First-principles data

At the r2SCAN meta-GGA level, tin on the gallium site with added fluorine near the interface of a-Al₂O₃ on a-InGaZnO₄ (0.6 Å into the a-InGaZnO₄ from interface 1) (remark: one site in one model; one charge is only metastable; the glass itself may hold the carrier; includes a wider rearrangement of the stack; the same calculation in HSE06 missed its lab check) shows a Fermi level above the amorphous InGaZnO₄ VBM at which charge states +1 and 0 have equal formation energy of -0.10 eV.